First-principles data

DFT (LDA) predicts that Si substituting for C (site 2 of 3) in Zr7C3N4 [Cm] (1 in 9) has a density of states within about 0.4 eV of the Fermi level of 0.261 states/eV per atom.
DFT-r2SCAN predicts that the (010) surface of Sr2ZnGa2 [C2/m] (7.1 Å film) has a surface energy of 0.82 J/m².
HSE06+D3(BJ) gives a two-dimensional crystal of ordered Zr0.5Ti0.5SSe [P2/m] (1 layer) (remark: doubtful: this k-mesh is coarse for a metal) an electron affinity of 5.43 eV.
HISS predicts that Al2SSe2 [Imm2] has a calculated band gap of 3.71 eV.
r²SCAN+rVV10 predicts that a phosphorus atom occupying a sulfur lattice site in In6Se5S [P3m1] (1 in 4) has a net spin moment of the cell of 1 μB and a largest spin moment on one atom of 0.288 μB.
DFT-PBEsol predicts that a neutral Zn vacancy (site 5 of 5) in Zn8S4Se3Te [Pmm2] (32-atom cell, from the pure elements) has a formation energy of 3.41 eV.
DFT-r2SCAN predicts that Cu4PtCo [P-3m1] has a calculated band gap of 0.00 eV.
HSE06+D3(BJ) predicts that a neutral native oxygen interstitial in portlandite (CaH2O2) (45-atom cell, from the pure elements) (remark: doubtful: it includes the strain energy of another functional's geometry) has a formation energy of 1.14 eV.